DFT results

triclinic C$_{18}$H$_{14}$BrN in P1 | r2SCAN+rVV10 | m$_h$* (4° from b): 5.3 m_0 | effective mass of holes in a direction inclined at 6° to [101]: 8.0 m_0 | hole mass 28° off the bc-plane normal: 31 m_0
monoclinic Na$_3$AlS$_3$ in P2$_1$/c | DFT-r2SCAN | effective mass of holes in a direction inclined at 17° to [10$\bar{1}$]: 2.3 m_0 | effective mass of holes in a direction inclined at 24° to [101]: 4.0 m_0 | hole effective mass along [010]: 6.0 m_0
MgICl in P21/m | r2SCAN+rVV10 | hole effective mass along [010]: 0.27 m_0 | hole effective mass along c: 2.9 m_0
MgCdSn2As4 in I-4 | r2SCAN+rVV10 | in-plane (ab) hole effective mass: 0.47 m_0 | hole effective mass along c: 0.41 m_0
trigonal NiInPuO$_6$ in P$\bar{3}$1c | r2SCAN+U | in-plane (ab) hole effective mass: 10 m_0 | hole effective mass along c: 26 m_0
tetragonal Tl$_2$HgGeTe$_4$ in I$\bar{4}$2m | r2SCAN+rVV10 | in-plane (ab) hole effective mass: 0.35 m_0 | hole effective mass along c: 1.6 m_0
triclinic C$_{21}$H$_{13}$ClO in P$\bar{1}$ | r2SCAN+rVV10 | hole mass 16° off the bc-plane normal: 3.2 m_0 | m$_h$* (16° from b): 8.9 m_0 | hole effective mass at 4 degrees from the direction perpendicular to the ab plane: 36 m_0
Li2AgZrF8 in I-4 | DFT-r2SCAN | in-plane (ab) hole effective mass: 16 m_0 | hole effective mass along c: 22 m_0
monoclinic ScPSe$_4$ in C2/m | r2SCAN+rVV10 | hole mass 17° off the bc-plane normal: 0.76 m_0 | hole effective mass along [010]: 2.8 m_0 | m$_h$ at 17° to [001]: 5.5 m_0
orthorhombic NaMg$_2$AlF$_8$ in Cmmm | DFT-r2SCAN | hole effective mass along [010]: 3.1 m_0
weberite Na$_2$CuInF$_7$ | DFT-r2SCAN | hole effective mass along [010]: 17 m_0 | hole effective mass along a: 20 m_0 | hole effective mass along c: 34 m_0
triclinic C$_4$H$_8$O$_2$ in P$\bar{1}$ | r2SCAN+rVV10 | effective mass of holes at 2° to the a-axis: 2.1 m_0 | m$_h$ at 3° to [001]: 8.1 m_0
monoclinic AgGaOS in P2$_1$/c | DFT-r2SCAN | hole effective mass along c: 1.0 m_0 | hole effective mass along [010]: 1.1 m_0 | hole effective mass perpendicular to the bc plane: 7.1 m_0
orthorhombic RbVO(SO$_4$)$_2$ in P2$_1$2$_1$2$_1$ | DFT-r2SCAN | hole effective mass along a: 9.8 m_0 | hole effective mass along c: 26 m_0 | hole effective mass along [010]: 41 m_0
trigonal GdAg$_2$FeO$_4$ in P$\bar{3}$m1 | r2SCAN+U | in-plane (ab) hole effective mass: 2.0 m_0 | hole effective mass along c: 4.5 m_0
triclinic PtTeCl$_2$ in P$\bar{1}$ | r2SCAN+rVV10 | effective mass of holes in a direction inclined at 14° to [1$\bar{1}$$\bar{1}$]: 1.0 m_0 | effective mass of holes in a direction inclined at 14° to [1$\bar{1}$1]: 1.9 m_0 | effective mass of holes in a direction inclined at 18° to [110]: 2.4 m_0